First-principles data

DFT (r2SCAN) gives Ti₄FeCo₃ in Im3̄m (remark: doubtful: it includes the strain energy of another functional's geometry) an enthalpy of mixing ΔH_mix from the Pm3̄m end members TiFe and TiCo of -5.767 meV atom⁻¹.
LAK gives Mg₂Ge₂As₃P in C2 (remark: doubtful: it includes the strain energy of another functional's geometry) an enthalpy of formation of -0.36 eV/atom.
DFT (PBEsol) predicts that Hf2ZrNi3Al3 in Amm2 has an average nearest-neighbor distance around Hf (CN = 11) of 2.832 Å.
DFT (PBE) gives the (110) surface of TiTaSi4 in C2/m (10.3 Å film) a mean NN distance of 2.487 Å, a distance between the top and bottom atomic planes of the slab of 9.152 Å and a shortest interatomic distance d_min of 2.383 Å.